Task: estimate the DFT (r2SCAN) result for As on N's site at the threading edge (a-type) dislocation in GaN (P63mc) (Burgers vector 1/3⟨11-20⟩, line along [0001], glide plane (1-100), core structure: 5/7 ring, one defect per 10.4 Å of line).
Answer: nearest-neighbour distance of As in the bulk, charge state 0 2.26 Å, net charge on the arsenic atom from Löwdin population analysis, for the bulk defect with total charge 0 -0.21 e and bulk defect relaxation volume (q = 0) 17.1 Å³

Q: What does DFT (r2SCAN) give for As on P's site at the Ga core of the Lomer edge dislocation in GaP (F-43m) (Burgers vector 1/2⟨110⟩, line along ⟨110⟩, glide plane (001), core structure: 5/7 ring, one defect per 15.4 Å of line) (remark: the crystal between the cell's cores is strongly sheared)?
A: The nearest-neighbour distance of As in the bulk, charge state 0 is 2.42 Å, the net charge on the arsenic atom from Löwdin population analysis, for the bulk defect with total charge 0 is -0.06 e and the bulk defect relaxation volume (q = 0) is 4.7 Å³.

Q: What does DFT (r2SCAN) give for substitutional As on the Si site at the Si-core 30° Shockley partial in the basal plane of carborundum (SiC) (No. 186) (4H polytype, Burgers vector 1/3⟨1-100⟩, line along ⟨11-20⟩, glide plane (0001), core structure: glide set, with its core atoms paired along the line, one defect per 12.3 Å of line)?
A: The nearest-neighbor distance of As at the dislocation core, charge state +1 is 1.89 Å, the Löwdin atomic charge of As at the dislocation core (defect charge state +1) is 0.83 e, the core-centre distance of the minimum-energy site, charge +1 is 0.4 Å and the Voronoi excess volume, before segregation, of its most favourable core site at charge +1 is 11.1 %.